Simulation summary

When Ge4TiV4Zr (space group P4/m, tetragonal) is calculated with AM05 (remark: doubtful: it includes the strain energy of another functional's geometry), the E_form is -0.41 eV/atom. We ran SOGGA11 on ZrTa7Co2Ni2 (space group Cmm2) (remark: doubtful: it includes the strain energy of another functional's geometry) and found that its E_form is -0.22 eV/atom. When In2NOY6 (space group Fm-3m, cubic) is calculated with DFT (PBEsol), the E_form is -1.34 eV/atom. We ran DFT (r2SCAN) on Mg3ZnSi4N8 (space group C2) and found that its E_form is -1.29 eV/atom. When AsGa5Sb2Se3 (space group Pmm2, orthorhombic) is calculated with hybrid DFT (HSE06), the E_form is -0.46 eV/atom. When Ag3Au3Ga8Sr2 (space group Immm, orthorhombic) is calculated with DFT (r2SCAN) (remark: doubtful: it includes the strain energy of another functional's geometry), the E_form is -0.33 eV/atom. We ran PET-MAD-S 1.6 (machine-learned potential) on CaCuGa2Pd (space group I-4m2, tetragonal) and found that its E_form is -0.54 eV/atom. We ran DFT (LDA) on palladium(IV) fluoride (space group I4_1md, tetragonal) and found that its E_form is -1.36 eV/atom.